r²SCAN+rVV10 predicts that initially bare amorphous Al2O3, after adsorbing 5.4 HCl per nm² (1.11 nm² cell) (remark: a rebuilt layer, which a real surface needn't reach; one patch of a glass that a learned potential made) has a back-bond scission count per cell of 5.